Calculated properties

According to PBEsol ΔSCF on r2SCAN+rVV10 geometries, a C atom (in CO; bonded to O, and to 3 Cu of the surface) of the adsorbed product of the step CCTBA → CO* + C11H10Co2O5* (CCTBA dissociates at its Co-C bond) on clean Cu(111) (adsorption density 1.14 nm⁻²) (remark: not checked against measurements; the product may have lower forms) has a core-level C 1s binding-energy shift (relative to C bonded to O and Co in gaseous CCTBA, a mean over 6 such atoms, after adding the adsorbate-free surface's work function) of -2.56 eV.